DFT results

According to DFT (r2SCAN), monolayer Al2SSe2 in the α-In2Se3 structure with atomic sequence Se–Al–S–Al–Se from bottom to top (relaxed from a polar start, fourfold metal below and sixfold above) (remark: not checked against measurements) has a lattice constant of 3.712 Å, a thickness between its outer atomic planes of 6.00 Å, a height of the middle anion above the metals' mean of 0.341 Å, an out-of-plane 2D polarization (positive upward) of -18.27 pC/m and an electrostatic potential step (vacuum above minus below) of -2.063 V.
According to rev-vdW-DF2//r²SCAN+rVV10, the reaction HCl(g) → HCl(surface, split or whole) on OH-terminated amorphous InGaZnO4 (restructured, HCl uptake of 5.2 molecules nm⁻²) (1.16 nm² cell) (remark: not checked against measurements; a rebuilt layer, which a real surface needn't reach; one patch of a glass that a learned potential made) has a mean reaction energy (from zero up to this coverage) of -1.42 eV and a mean reaction energy (from 3.4 per nm² up to this coverage) of -1.26 eV.
At the optB86b-vdW on r²SCAN geometries level, a Rh_{i} center in TiB2 (P6/mmm, no. 191) (remark: not checked against measurements; may not be converged with the cell's size; it pushes an atom of B off its site) shows a solution energy (against bulk Rh) of 9.51 eV.
At the PBEsol on HSE06 geometries level, the F_{O}-Sc_{Zr} associate in monoclinic ZrO2 (P21/c, no. 14) (charge +1, spin 1/2, on the O site with 3 Zr at a mean 2.09 Å, about C1 symmetry, nucleus: O with 3 Zr at 2.06 to 2.15 Å, 2.72 Å from the atom with the most spin) shows an isotropic ¹⁷O hyperfine coupling a of -3.68 MHz, an axial ¹⁷O hyperfine coupling b (A∥ = a + 2b) of -12.0 MHz, a quadrupole coupling eQVzz/h of ¹⁷O of 1.08 MHz and a net spin on the atom (in its Voronoi cell) of 0.077 electrons.
At the TASK level, an O vacancy near the amorphous Al2O3/β-Ga2O3(-201) interface (1.4 Å into the amorphous Al2O3 from interface 1) (remark: one site in one model; a metastable level in HSE06; a lower structure may be missing; the same calculation in HSE06 missed its lab check) shows a transition level above valence band of β-Ga2O3 (+2/+1) of 3.59 eV.
According to PBEsol ΔSCF on r²SCAN+rVV10 geometries, an O atom (bonded to H and O) of intact adsorbed H2O2 on bare In0.5Ga0.5As(110) surface (coverage 0.69 per nm²) (remark: not checked against measurements; the alloy is an ordered stand-in; at best metastable, as a reacted form is lower; less sure, as electrons probably drifted into a level that the hole pulls down) has a core-level O 1s binding-energy shift (relative to O bonded to H and O in gaseous H2O2) of -3.46 eV.
According to r²SCAN+rVV10, a wurtzite-phase Al0.67Sc0.33N (0001) layer between two grounded Ti-terminated TiN (111) contacts (8 cation planes thick, ordered alloy with zigzag chains of the rarer cation, rock-salt TiN strained to fit the film, abrupt single-domain model, with Ru in place of the metal of the electrode's first plane at its top interface, polarized toward the top interface) (remark: not checked against measurements; the electrode is strained by up to 5.6%) has an out-of-plane zero-field polarization of the structure in the film's middle (counted from the layered hexagonal structure) of 112.0 μC/cm², an electric displacement field in the film's middle of 115.2 μC/cm² and an out-of-plane strain in the film's middle (relative to the bulk at the same in-plane lattice) of 0.6 %.
According to r²SCAN+rVV10//rev-vdW-DF2, the reaction Ni(tmeda)Cl* + Al(CH3)3Cl* → Ni(tmeda)(CH3)Cl* + Al(CH3)2Cl* on Al-terminated Ni2Al3(10-11) (tmeda: tetramethylethylenediamine) (remark: this method puts whole depositions too far uphill; a bond is so stretched that an adsorbate may be little more than its pieces) has a reaction energy (each species adsorbed separately) of 0.02 eV.
According to r²SCAN + T-matrix and Boltzmann transport, Er on Hf's site in monoclinic HfO2 (P21/c) (charge -1, no free-carrier scattering, 1e20 defects/cm³, averaged over directions) (remark: this method missed its lab check on dopants that give free carriers; the defect's scattering is probably a little low; the host's anharmonic force constants fit less well than usual) has a lattice thermal conductivity at 300 K (free paths limited by boundaries to 20 nm) of 5.26 W/(m K), a lattice thermal conductivity at 300 K (free paths limited by boundaries to 100 nm) of 8.20 W/(m K) and a lattice thermal conductivity at 300 K (free paths limited by boundaries to 1000 nm) of 11.3 W/(m K).
According to PBEsol on HSE06 geometries, a Mn_{La} center in hexagonal La2O3 (P-3m1, no. 164) (charge +1, spin 3/2, about Cs symmetry, nucleus: La with 7 O at 2.37 to 2.70 Å, 3.91 Å from the atom with the most spin, mean of 2 alike) (remark: hardly checked against measurements for such a metal; this charge is never the stable one; the isotropic part lacks core polarization) has an isotropic ¹³⁹La hyperfine coupling a of 0.54 MHz and an axial ¹³⁹La hyperfine coupling b (A∥ = a + 2b) of -0.24 MHz.
At the r²SCAN+rVV10//rev-vdW-DF2 level, SiH3Cl(ads) → SiH3(ads) + Cl(ads) on Si-terminated TaSi2(10-12), N(CH3)2-precovered at 3.9 nm⁻² (1.53 nm² cell) (remark: the same calculation in rev-vdW-DF2 missed its lab check on clean surfaces' barriers; the layer rearranges into a higher form than its reference, and a lower one may exist; it binds differently on the clean surface) shows an energy of the transition state less that on the clean surface, both relative to the gas of 1.41 eV.
According to PBEsol + defect scattering theory, the O_{i}-Va_{Ti} associate in Al3Ti (I4/mmm, no. 139) (D022 structure) (remark: not checked against measurements) has a residual resistivity in the dilute limit (averaged over directions) of 40.1 μΩ cm per at.%.
According to harmonic transition-state theory on rev-vdW-DF2, the reaction SiHI2* → SiI2* + H* on Si-terminated Mo3Si(110) precovered with 11.8 Si per nm² (1.35 nm² cell) (remark: this method missed its lab check on clean surfaces' barriers) has a log10 of the forward rate constant in s⁻¹ (200 °C) of 5.7, a log10 of the forward rate constant in s⁻¹ (300 °C) of 6.9 and a log10 of the forward rate constant in s⁻¹ (400 °C) of 7.8.
According to RPBE//rev-vdW-DF2, the reaction Co(tmeda)Cl2* → Co(CH3N(CH2)CH2CH2N(CH3)CH3)Cl2* + H* on Co/Si-terminated CoSi(100) precovered with 5.1 CH3 per nm² (1.56 nm² cell, tmeda: tetramethylethylenediamine) (remark: the barrier may be too low, as DFT didn't follow the whole path; the reactant is unbound in this method, so this means little) has an activation barrier from the adsorbed reactant of 1.59 eV.
At the ωB97M-V//r²SCAN+rVV10 level, NF3 adsorbed on bare Cu2O(111) (coverage 0.81 per nm², intact) (remark: not checked against measurements; at best metastable, as a reacted form is lower in r2SCAN+rVV10) shows an adsorption energy (negative if bound) of -0.56 eV.
According to HSE06 ΔSCF on r²SCAN geometries, the Cd_{Ga}-O_{P} associate in 3C-GaP (charge -2, atom: O with 2 Ga at 1.87 Å and 1 Cd at 2.32 Å, part of the defect) (remark: such values missed their lab check; one k-point can split like atoms by about 0.3 eV) has a core-level O 1s binding-energy shift (relative to O on P's site at charge +1) of -2.17 eV.
According to ωB97X-D3(BJ), HfHI3 + H2 → HfH2I2 + HI (gas-phase protonolysis) has a Hf-H distance (new bond in the first product) of 1.83 Å, a Hf-H Mayer bond order (new bond in the first product) of 0.98, a Hirshfeld charge on the Hf in the first product of 0.55 e, a H-I distance (new bond in the second product) of 1.61 Å and a H-I Mayer bond order (new bond in the second product) of 0.99.
According to hybrid DFT (HSE06), a Tc_{Si} center in beta-Si3N4 (charge +2, spin 1/2, about Cs symmetry, nucleus: Si with 4 N at 1.70 to 1.81 Å, 3.09 Å from the atom with the most spin, mean of 2 alike) has a net spin on the atom (in its Voronoi cell) of 0.008 electrons, a net s spin on the atom (in its PAW sphere) of 0.002 electrons, a net p spin on the atom (in its PAW sphere) of 0.004 electrons and a net d spin on the atom (in its PAW sphere) of 0.001 electrons.
According to r²SCAN on r²SCAN+rVV10 geometries, intact adsorbed EtOH on clean bixbyite In2O3(111) surface (coverage 0.56 per nm²) has a shift of the vacuum level by the adsorbate (relative to the adsorbate-free surface) of -0.41 eV.
According to r²SCAN+rVV10, the reaction O-Ta(NMe2)4* + H2 → O-TaH(NMe2)3* + HNMe2 (co-reactant's ligand exchange; following O-H* + Ta(NMe2)5 → O-Ta(NMe2)4* + HNMe2; the grafted Ta is bonded to one O of the surface) on α-cristobalite SiO2(101) with a single-silanol density of 4.9 nm⁻² (1.63 nm² cell) (remark: charges from the smooth valence density) has a Bader charge of the reacting Ta atom at the transition state of 2.65 e and a Bader charge of the reacting N atom at the transition state of -1.24 e.
According to r²SCAN ΔSCF on r²SCAN+rVV10 geometries, an N atom (bonded to C and Mo) of intact adsorbed Mo(NtBu)2(NMe2)2 on (2×2)-O/Ru(0001) (0.25 ML, hcp hollow) (coverage 0.57 per nm²) (remark: its lab check passed, but had no case like this) has a core-level N 1s binding energy (from the Fermi level, calibrated to one measured line) of 397.13 eV.
At the HSE06 ΔSCF level, an In atom (bonded to 2 O at 2.06 to 2.32 Å and 2 P at 2.52 to 2.55 Å; 2.6 Å from the defect's centre; 0.8 Å into the InP from the interface) at interstitial H (charge +1; at the interface) in a stack of HfO2 on indium-terminated (001) InP (remark: atoms' shifts narrowly missed their lab check; one small model of the interface) shows a core-level In 3d binding-energy shift (relative to the mean line inside the InP without the defect) of 0.42 eV.
According to r²SCAN+rVV10, the etch step (*Si)(*SiF)2SiF + F(g) → Si-F-Si, with the radical bridging the two atoms whose bond has parted (F• breaking the Si-Si chain bond) on Si(110) with one F on each top Si atom (1.25 nm² cell) (remark: a structure isn't fully relaxed) has a length of the new Si-F bond in the product of 1.78 Å.
According to hybrid DFT (HSE06), a Br_{Sb} center in Al4Sb3As (P-43m, no. 215) (an ordered alloy) (remark: spin-orbit coupling matters here, and is left out) has a transition level above valence band (+2/0) of 0.90 eV and a transition level below conduction band (+2/0) of 0.52 eV.